Simulation summary

Crystal	Space group	Case	Theory	Remark	Isotropic ²⁹Si hyperfine parameter A_iso [MHz]	²⁹Si anisotropic HFCC A_aniso (A∥ = A_iso + 2A_aniso) [MHz]
β-Si3N4	P63/m	interstitial Ti, charge +2, spin 1, about S6 symmetry, nucleus: Si with 4 N at 1.72 to 1.78 Å, 3.47 Å from the atom with the most spin, mean of 6 alike	DD-PBE0 on HSE06 geometries	the isotropic part lacks core polarization	-4.70	-0.47